Computed values

TaSiC2 (space group P6_3mc), P3m1 ordering, 50% unlike pairs by DFT-PBEsol => ρ 7.946 g cm⁻³, mean nearest-neighbor separation 1.956 Å
CaZnO2 (space group P3m1) by DFT-PBE => ρ 3.776 g cm⁻³, mean nearest-neighbor separation 2.076 Å, a-axis length 3.545 Å, c lattice constant 11.11 Å, mean distance between the calcium site and the 4 closest atoms 2.216 Å
rocksalt hafnium nitride by DFT-PBE => ρ 13.71 g cm⁻³, mean nearest-neighbor separation 2.267 Å, a-axis length 4.534 Å, mean distance between the hafnium site and the 6 closest atoms 2.267 Å [experiment: density 13.9 g/cm³ (cubic), a = 4.51 Å (cubic, powder)]
ordered W0.5Mo0.5S3 (space group P4/mmm) by DFT-PBE => ρ 3.817 g cm⁻³, mean nearest-neighbor separation 2.337 Å, a-axis length 6.624 Å, c lattice constant 4.681 Å, mean distance between the sulfur site and the 2 closest atoms 2.342 Å
Al2NbRu3 (space group P4/mmm) by DFT-PBEsol => ρ 8.887 g cm⁻³, mean nearest-neighbor separation 2.617 Å, a-axis length 3.061 Å, c lattice constant 8.975 Å, mean distance between the aluminum site and the 8 closest atoms 2.621 Å
Ge7SSe3Te3 (space group Cm) by DFT-r2SCAN => ρ 5.481 g cm⁻³, mean nearest-neighbor separation 2.588 Å, a-axis length 13.68 Å, lattice constant b 5.822 Å, c lattice constant 9.028 Å, conventional-cell β 102.1 °
ordered Rb0.5K0.5SbO3 (space group P4/mmm) by DFT-PBEsol => ρ 5.966 g cm⁻³, mean nearest-neighbor separation 2.170 Å, a-axis length 5.675 Å, c lattice constant 4.011 Å, mean distance between the antimony site and the 5 closest atoms 2.006 Å
Co3NiSn4 (space group R3) by DFT-PBE => ρ 9.244 g cm⁻³, mean nearest-neighbor separation 2.615 Å, a-axis length 7.116 Å, c lattice constant 8.729 Å, mean distance between the tin site and the 13 closest atoms 2.895 Å